Simulation summary

With B2GP-PLYP-D3(BJ)//ωB97X-D3(BJ), we obtain for the gas-phase dissociative electron attachment e⁻ + Ru(allyl)(cod) → Ru(cod)⁻ + allyl (cod: 1,5-cyclooctadiene) (remark: not checked against measurements) a thermodynamic threshold energy at 0 K of 2.65 eV.

Calculations on the gas-phase dissociative electron attachment e⁻ + WPhF5 → WF5 + Ph⁻ with PBE0-D3(BJ)//ωB97X-D3(BJ) (remark: not checked against measurements) yield a thermodynamic threshold energy at 0 K of 1.55 eV.

With PBE0-D3(BJ)//ωB97X-D3(BJ), we obtain for the gas-phase dissociative electron attachment e⁻ + PhCN → C7H4N⁻ (SMILES N#Cc1[c]cccc1) + H (parent molecule: benzonitrile) (remark: not checked against measurements) a thermodynamic threshold energy at 0 K of 2.94 eV.

Calculations on the gas-phase DEA channel FeBr2(CO)2 + e⁻ → FeBr2(CO)⁻ + CO with B2GP-PLYP-D3(BJ)//ωB97X-D3(BJ) (remark: not checked against measurements; spin-contaminated) yield a thermodynamic threshold energy at 0 K of -2.17 eV.

With PBE0-D3(BJ)//ωB97X-D3(BJ), we obtain for the reaction Sb(NH2)2(g) + e⁻ → Sb(NH2)(g) + NH2⁺(g) + 2e⁻ (remark: not checked against measurements; a ground state's spin is unsure) a thermodynamic threshold energy at 0 K of 13.65 eV.

Calculations on the gas-phase ion-pair formation e⁻ + NbCl4 → NbCl3⁺ + Cl⁻ + e⁻ with r2SCAN-D4//ωB97X-D3(BJ) (remark: not checked against measurements) yield a thermodynamic threshold energy at 0 K of 8.54 eV.

With ωB97M-V//ωB97X-D3(BJ), we obtain for the gas-phase dissociative ionization e⁻ + HfCp(NH2)2 → Hf(NH2)2 + Cp⁺ + 2 e⁻ (remark: not checked against measurements; the spin-orbit correction may lower a closed shell slightly too much) a thermodynamic threshold energy at 0 K of 12.55 eV.

With CCSD(T)//ωB97X-D3(BJ), we obtain for Cl⁺ fragment ion production via e⁻ + WSCl → WS + Cl⁺ + 2e⁻ in the gas phase (remark: not checked against measurements; a ground state's spin is unsure) a thermodynamic threshold energy at 0 K of 17.48 eV.

Calculations on dissociative electron attachment to gas-phase Ag(NH3) giving Ag⁻ + NH3 with CCSD(T)//ωB97X-D3(BJ) (remark: not checked against measurements) yield a thermodynamic threshold energy at 0 K of -1.05 eV.

With B2GP-PLYP-D3(BJ)//ωB97X-D3(BJ), we obtain for the gas-phase dissociative ionization e⁻ + CF3CHFCF3 → CF3CHF + CF3⁺ + 2 e⁻ (parent molecule: 1,1,1,2,3,3,3-heptafluoropropane) (remark: this method's mean absolute error is over its lab check's limit) a thermodynamic threshold energy at 0 K of 12.90 eV.

With B2GP-PLYP-D3(BJ)//ωB97X-D3(BJ), we obtain for the gas-phase dissociative electron attachment e⁻ + HfCp2F2 → HfCpF2⁻ + Cp (remark: not checked against measurements) a thermodynamic threshold energy at 0 K of 3.60 eV.

With PBE0-D3(BJ)//ωB97X-D3(BJ), we obtain for the gas-phase dissociative electron attachment e⁻ + SiMeI3 → SiMeI2 + I⁻ (remark: not checked against measurements) a thermodynamic threshold energy at 0 K of 0.05 eV.

Calculations on the gas-phase dissociative ionization e⁻ + Ge(OH)(OiPr) → Ge(OH) + OiPr⁺ (rearranged) + 2 e⁻ with r2SCAN-D4//ωB97X-D3(BJ) (remark: not checked against measurements) yield a thermodynamic threshold energy at 0 K of 9.59 eV.

Calculations on the reaction ZrH2F2(g) + e⁻ → ZrHF2⁺(g) + H⁻(g) + e⁻ with CCSD(T)//ωB97X-D3(BJ) (remark: not checked against measurements) yield a thermodynamic threshold energy at 0 K of 10.15 eV.

Calculations on the gas-phase dissociative electron attachment e⁻ + Et2S2 → CH3CH2S⁻ + CH3CH2S (parent molecule: diethyl disulfide) with PBE0-D3(BJ)//ωB97X-D3(BJ) (remark: not checked against measurements) yield a thermodynamic threshold energy at 0 K of 0.98 eV.

With CCSD(T)//ωB97X-D3(BJ), we obtain for the gas-phase ion-pair formation e⁻ + iBu → CH3CH(CH)CH3⁺ (rearranged) + H⁻ + e⁻ (parent molecule: isobutyl radical) (remark: not checked against measurements) a thermodynamic threshold energy at 0 K of 9.69 eV.

With B2GP-PLYP-D3(BJ)//ωB97X-D3(BJ), we obtain for dissociative electron attachment to gas-phase RuBr2(CO)2 yielding RuBr(CO)2⁻ + Br (remark: not checked against measurements) a thermodynamic threshold energy at 0 K of -0.66 eV.

With PBE0-D3(BJ)//ωB97X-D3(BJ), we obtain for the reaction TeI3(g) + e⁻ → TeI2⁺(g) + I⁻(g) + e⁻ (remark: not checked against measurements) a thermodynamic threshold energy at 0 K of 5.93 eV.

With B2GP-PLYP-D3(BJ)//ωB97X-D3(BJ), we obtain for O⁺ fragment ion production via e⁻ + AsOCl → AsCl + O⁺ + 2e⁻ in the gas phase (remark: not checked against measurements) a thermodynamic threshold energy at 0 K of 18.84 eV.

With r2SCAN-D4//ωB97X-D3(BJ), we obtain for gas-phase negative ion formation via e⁻ + SbHF → SbF + H⁻ (remark: not checked against measurements) a thermodynamic threshold energy at 0 K of 1.85 eV.

Calculations on the reaction RhFCl(g) + e⁻ → RhCl⁺(g) + F⁻(g) + e⁻ with PBE0-D3(BJ)//ωB97X-D3(BJ) (remark: not checked against measurements) yield a thermodynamic threshold energy at 0 K of 9.64 eV.

Calculations on the gas-phase dissociative electron attachment e⁻ + Ta(allyl)Cl4 → Ta(allyl)Cl3⁻ + Cl with PBE0-D3(BJ)//ωB97X-D3(BJ) (remark: not checked against measurements) yield a thermodynamic threshold energy at 0 K of 1.08 eV.

With ωB97M-V//ωB97X-D3(BJ), we obtain for the gas-phase dissociative ionization e⁻ + Ta(NtBu)Br → TaBr + NtBu⁺ (rearranged) + 2 e⁻ (remark: not checked against measurements; includes a large, rough spin-orbit shift; a ground state's spin is unsure; spin-contaminated) a thermodynamic threshold energy at 0 K of 11.82 eV.

Calculations on the gas-phase DEA channel Te(CF3)Cl + e⁻ → TeCl⁻ + CF3 with PBE0-D3(BJ)//ωB97X-D3(BJ) (remark: not checked against measurements) yield a thermodynamic threshold energy at 0 K of -0.28 eV.